{"formula": "Ta₄Nb₅Pt₂", "sg": "C2/m, monoclinic", "xc": "r2SCAN meta-GGA", "E_form [eV/atom]": -0.29}
{"formula": "Ag₂Au₅Zn₄", "sg": "P1̄, triclinic", "xc": "r2SCAN meta-GGA", "E_form [eV/atom]": -0.10}
{"formula": "La₃Ni₄Ga₄", "sg": "I4̄3m, cubic", "xc": "r2SCAN meta-GGA", "E_form [eV/atom]": -0.57}
{"formula": "Cs3SbO3", "sg": "P213", "xc": "r2SCAN+rVV10", "E_form [eV/atom]": -1.71}